Compound  Symmetry  System  Theory  Remark  Result
tetragonal WPt4Al3  No. 123  -  DFT-HSE06  -  heat of formation -0.84 eV/atom
orthorhombic ZnGa2SnN4  No. 25  -  vdW-DF2  -  atomic volume 13.8 Å^3/atom
PtTiCuAl3  Pmm2  -  DFT-HSE06  -  atomic volume 16.9 Å^3/atom
NiAs-type SnCu  P63/mmc  -1% biaxial strain in the (0001) plane  DFT-r2SCAN  -  lowest Γ-point phonon frequency excluding acoustic modes (imaginary reported as negative) 111.5 1/cm
tetragonal Al5Y  No. 123  -  BEEF-vdW  -  lowest Γ-point phonon frequency excluding acoustic modes (imaginary reported as negative) 120.1 1/cm
monoclinic MgBeZn4Se2Te4  No. 8  -  DD-RSH-CAM  -  theoretical band gap 2.85 eV
CIn4Cl6O  R3m  -  r2SCAN+D3(BJ)-ATM  doubtful  hole eff. mass (directional harmonic avg.) 0.973 m_e
tetragonal MgCdZn2O4  No. 119  -  DFT-r2SCAN  -  heat of formation -1.77 eV/atom